Calculated properties

am-InGaZnO<sub>4</sub>, O atom (bonded to 1 In, 1 Ga and 1 Zn; 2.81 Å from the defect) at an O vacancy (charge +2; the missing O was bonded to 1 Ga and 2 Zn; nearest metals Zn at 2.2 Å, Ga at 2.5 Å, Zn at 2.8 Å, Ga at 3.1 Å and Ga at 3.5 Å) / HSE06 on r2SCAN geometries (remark: such values missed their lab check; a learned potential made the glass) / nuclear quadrupole coupling constant C_Q of ¹⁷O: 2.89 MHz